First-principles data

We ran HSE12s on Ag5CaGa (No. 119) and found that its computed energy gap is 0.00 eV.
When Bi2Se5Sn (No. 1) is calculated with B3PW91, the computed energy gap is 1.94 eV.
When BGa2InP4 (No. 6) is calculated with r2SCAN, the computed energy gap is 0.74 eV.
When AlNbPd2 (No. 123) (pressurized to 2 GPa) is calculated with HISS, the computed energy gap is 0.00 eV.
We ran r2SCAN on Ba3S4Sn (No. 25) (pressurized to 8 GPa) and found that its computed energy gap is 1.20 eV.
When Ag2LaLi4 (No. 139) (at the lattice parameters of LaPd4Ag2) is calculated with HSEsol+SOC, the computed energy gap is 0.00 eV.
We ran HSE06 on HgPdTa (No. 129) and found that its computed energy gap is 0.00 eV.
When TaB (Cmcm) (-0.8% biaxial strain in the (001) plane) is calculated with TM, the computed energy gap is 0.00 eV. Experiment gives unstrained TaB (Cmcm) a band gap of 0 eV (a metal, no gap).